{"formula": "Al(C2H5)3* → Al(C2H5)2* + C2H5* on the (110) face of NiAl, Al/Ni-terminated, with 1.2 iPr-amd nm⁻² preadsorbed", "case": "1.64 nm² cell, iPr-amd: N,N'-diisopropylacetamidinate", "xc": "rev-vdW-DF2", "remark": "an earlier saddle may be higher", "stretched Al-C bond length in the TS geometry (bond breaking) [Å]": 2.63, "transition-state imaginary-mode wavenumber with immobile slab atoms, sign dropped [cm⁻¹]": 58, "net Bader charge of the adsorbate at the transition state [e]": 0.06, "ZPE(TS) − ZPE(reactant state) [eV]": -0.01}
{"formula": "the reaction Al(C2H5)3* → Al(C2H5)2* + C2H5* on Al-terminated RuAl(100) precovered with 7.4 CO per nm²", "case": "1.07 nm² cell", "xc": "rev-vdW-DF2", "remark": "the barrier may be too high, as the path starts above the reactants' lowest state; the surface itself rearranges; the layer rearranges into a higher form than its reference, and a lower one may exist; an earlier saddle may be higher", "stretched Al-C bond length in the TS geometry (bond breaking) [Å]": 3.37, "transition-state imaginary-mode wavenumber with immobile slab atoms, sign dropped [cm⁻¹]": 43, "net Bader charge of the adsorbate at the transition state [e]": 0.15, "ZPE(TS) − ZPE(reactant state) [eV]": 0.04}